Calculated properties

* Zr2S3 (P21/m): DFT-r2SCAN imaginary part of the interband dielectric function at 3 eV 6.3, imaginary part of the interband dielectric function at 5 eV 5.3
* Ni₂RuRh (I4̄m2, no. 119): DFT-r2SCAN imaginary part of the interband dielectric function at 0.5 eV 120, imaginary part of the interband dielectric function at 0.75 eV 90, imaginary part of the interband dielectric function at 1 eV 82, imaginary part of the interband dielectric function at 1.25 eV 80, imaginary part of the interband dielectric function at 1.5 eV 76, imaginary part of the interband dielectric function at 2 eV 41
* Mn3FeN (Pm-3m): DFT-r2SCAN imaginary part of the interband dielectric function at 3 eV 13, imaginary part of the interband dielectric function at 5 eV 7.1
* Ca₅GeSi₂ (I4/mcm, no. 140): DFT-r2SCAN imaginary part of the interband dielectric function at 3 eV 13, imaginary part of the interband dielectric function at 5 eV 5.3
* Li₇Mg (Fm3̄m, no. 225): DFT-r2SCAN imaginary part of the interband dielectric function at 0.5 eV 44, imaginary part of the interband dielectric function at 0.75 eV 11, imaginary part of the interband dielectric function at 1 eV 4.3, imaginary part of the interband dielectric function at 1.25 eV 2.2, imaginary part of the interband dielectric function at 1.5 eV 1.4, imaginary part of the interband dielectric function at 2 eV 1.6
* Ba₃Au₂ (R3̄m, no. 166): r2SCAN+rVV10 imaginary part of the interband dielectric function at 3 eV 0.84, imaginary part of the interband dielectric function at 5 eV 4.7
* CaMgZn₁₁ (C2/m, no. 12): DFT-r2SCAN imaginary part of the interband dielectric function at 0.5 eV 115, imaginary part of the interband dielectric function at 0.75 eV 78, imaginary part of the interband dielectric function at 1 eV 60, imaginary part of the interband dielectric function at 1.25 eV 41, imaginary part of the interband dielectric function at 1.5 eV 43, imaginary part of the interband dielectric function at 2 eV 30
* MgZr5Ni6 (Immm): DFT-r2SCAN imaginary part of the interband dielectric function at 0.5 eV 102, imaginary part of the interband dielectric function at 0.75 eV 57, imaginary part of the interband dielectric function at 1 eV 33, imaginary part of the interband dielectric function at 1.25 eV 22, imaginary part of the interband dielectric function at 1.5 eV 16, imaginary part of the interband dielectric function at 2 eV 14